DFT results

Co3Nb4 (space group P6/mmm, No. 191) by SOGGA11 -> theoretical energy band gap 0.00 eV
Cs2PoAt6 (space group Fm-3m, No. 225) by r2SCAN+D3(BJ) -> theoretical energy band gap 1.24 eV